scheelite-type yttrium vanadate (#88), uniaxial ε_[001] = +2%, ε⊥ = 0 by PBEsol => energy relative to the unstrained cell 3.040 meV/atom, uniaxial stress, positive in tension 4.075 GPa
TiMoS2Te2 (P3m1), +1.5% shear strain between [11-20] and [0001] by HSE06+D3(BJ) => energy relative to the unstrained cell 0.285 meV/atom, shear stress 0.289 GPa
wurtzite gallium mononitride, (10-10)-plane biaxial strain: +2% by GFN1-xTB (tight binding) => energy relative to the unstrained cell 6.248 meV/atom, mean in-plane stress, positive in tension 3.754 GPa
ordered In₀.₂₅Ga₀.₇₅Te₀.₇₅S₀.₂₅ (#156), (0001)-plane biaxial strain: -1% by PET-OMAD-S+D3(BJ) (machine-learned potential) => energy relative to the unstrained cell 1.615 meV/atom, mean in-plane stress, positive in tension -0.968 GPa
In4N2PSb (P3m1), -3% biaxial strain in the (0001) plane, other dimensions held by CHGNet 0.3.0 (machine-learned potential) (remark: doubtful: it relaxed to a cell whose proportions differ from the given one's by over 8%) => energy relative to the unstrained cell 13.14 meV/atom, mean in-plane stress, positive in tension -3.358 GPa
Si₃C₂ (#8), (001) biaxial strain, ε∥ = +1.6%, ε⊥ = 0 by MEAM (force field) (remark: doubtful: it relaxed to a cell whose proportions differ from the given one's by over 8%) => energy relative to the unstrained cell 6.064 meV/atom, mean in-plane stress, positive in tension 5.016 GPa
8H-carborundum (#186), +1.5% axial strain in the [1-100] direction by PET-OMAD-S (machine-learned potential) => energy relative to the unstrained cell 3.140 meV/atom, uniaxial stress, positive in tension 6.455 GPa
ordered Mg₀.₅Zn₀.₅O (#187), uniaxial ε_[1-100] = +2.4%, ε⊥ = 0 by PET-MAD-S 1.6 (machine-learned potential) => energy relative to the unstrained cell 3.768 meV/atom, uniaxial stress, positive in tension 4.535 GPa